{"compound": "C₄H₄N₄O₈", "space_group": "No. 2", "method": "r²SCAN + spin-orbit coupling", "spin splitting ΔE_VB [meV]": 0.00, "spin-splitting coefficient α_VB [eV Å]": 0.00, "spin splitting of the conduction band [meV]": 0.00, "conduction band spin splitting parameter α_c [eV Å]": 0.00}
{"compound": "ReTe2", "space_group": "P-1", "method": "r²SCAN + spin-orbit coupling", "spin splitting ΔE_VB [meV]": 0.00, "spin-splitting coefficient α_VB [eV Å]": 0.00, "spin splitting of the conduction band [meV]": 0.00, "conduction band spin splitting parameter α_c [eV Å]": 0.00}
{"compound": "BaSnB12", "space_group": "Fm-3m", "method": "r²SCAN + spin-orbit coupling", "spin splitting ΔE_VB [meV]": 0.00, "spin-splitting coefficient α_VB [eV Å]": 0.00, "spin splitting of the conduction band [meV]": 0.00, "conduction band spin splitting parameter α_c [eV Å]": 0.00}
{"compound": "Ba₂CaAl₂As₄", "space_group": "No. 12", "method": "r²SCAN + spin-orbit coupling", "spin splitting ΔE_VB [meV]": 0.00, "spin-splitting coefficient α_VB [eV Å]": 0.00, "spin splitting of the conduction band [meV]": 0.00, "conduction band spin splitting parameter α_c [eV Å]": 0.00}
{"compound": "TlMgInBr₆", "space_group": "No. 149", "method": "r²SCAN + spin-orbit coupling", "spin splitting ΔE_VB [meV]": 14, "spin splitting of the conduction band [meV]": 120}
{"compound": "C26H36N4O6", "space_group": "P-1", "method": "r²SCAN + spin-orbit coupling", "spin splitting ΔE_VB [meV]": 0.00, "spin-splitting coefficient α_VB [eV Å]": 0.00, "spin splitting of the conduction band [meV]": 0.00, "conduction band spin splitting parameter α_c [eV Å]": 0.00}
{"compound": "(NH₃OH)₂TiF₆·2H₂O", "space_group": "No. 14", "method": "r²SCAN + spin-orbit coupling", "spin splitting ΔE_VB [meV]": 0.00, "spin-splitting coefficient α_VB [eV Å]": 0.00, "spin splitting of the conduction band [meV]": 0.00, "conduction band spin splitting parameter α_c [eV Å]": 0.00}
{"compound": "barium thiosilicate", "space_group": "No. 11", "method": "r²SCAN + spin-orbit coupling", "spin splitting ΔE_VB [meV]": 0.00, "spin-splitting coefficient α_VB [eV Å]": 0.00, "spin splitting of the conduction band [meV]": 0.00, "conduction band spin splitting parameter α_c [eV Å]": 0.00}